First-principles data

- Ga2HfY2 (space group P4/mbm): DFT-r2SCAN atomic volume 23 Å^3/atom
- kyanite (Al2SiO5) (space group P-1), Ir substituting for Si (site 2 of 2), 1 in 4: MS-B86bl total spin magnetic moment of the cell 1 μB, largest local spin magnetic moment μ_spin 0.644 μB